Simulation summary

Ti2HgSrO6 in C2/c, no. 15 | r2SCAN meta-GGA | mean Bader basin volume (Sr): 17.4 Å³ | mean Bader basin volume (Hg): 22.4 Å³ | mean Bader basin volume (Ti): 7.9 Å³ | mean Bader basin volume (O): 16.2 Å³
BaAg2Cs3Br9 in P-3m1, no. 164 | r2SCAN+rVV10 | theoretical band gap: 0.00 eV